{"formula": "Mg₄Pd₃", "sg": "R3̄, No. 148", "xc": "r2SCAN meta-GGA", "density [g/cm^3]": 6.04, "energy above the convex hull of competing phases [meV atom⁻¹]": 19, "E_coh [eV atom⁻¹]": 3.35, "density of states at the Fermi level [per eV per atom]": 0.31}
{"formula": "La₃O₆Y", "sg": "R3̄, No. 148", "xc": "r2SCAN meta-GGA", "density [g/cm^3]": 5.71, "energy above the convex hull of competing phases [meV atom⁻¹]": 4, "E_coh [eV atom⁻¹]": 7.02}
{"formula": "AlKO₃Rb₂", "sg": "C2/m, No. 12", "xc": "r²SCAN+rVV10", "density [g/cm^3]": 3.70, "E_coh [eV atom⁻¹]": 4.31}
{"formula": "Ag₃AuS₂", "sg": "R3̄m, No. 166", "case": "no spin", "xc": "r²SCAN+rVV10", "density [g/cm^3]": 5.81, "E_coh [eV atom⁻¹]": 3.21, "measured": "Ag3AuS2 (uytenbogaardtite, R-3c): density 8.45 g/cm³ (calculated from cell, X-ray)"}
{"formula": "layered antiperovskite Br₃Li₇O₂", "xc": "r2SCAN meta-GGA", "density [g/cm^3]": 3.18, "energy above the convex hull of competing phases [meV atom⁻¹]": 23, "E_coh [eV atom⁻¹]": 3.57}
{"formula": "BaMo₂O₉Se", "sg": "P2₁, No. 4", "xc": "r2SCAN meta-GGA", "density [g/cm^3]": 4.94, "energy above the convex hull of competing phases [meV atom⁻¹]": 11, "E_coh [eV atom⁻¹]": 5.24}
{"formula": "antifluorite Rb₂Te", "xc": "r²SCAN+rVV10", "density [g/cm^3]": 3.26, "energy above the convex hull of competing phases [meV atom⁻¹]": 8, "E_coh [eV atom⁻¹]": 2.58, "measured": "Rb2Te (phase not stated): density 3.62 g/cm³ (pycnometric)"}
{"formula": "YZr3Al8", "sg": "R3m", "xc": "r2SCAN meta-GGA", "density [g/cm^3]": 4.40, "energy above the convex hull of competing phases [meV atom⁻¹]": 22, "E_coh [eV atom⁻¹]": 4.74, "density of states at the Fermi level [per eV per atom]": 0.42}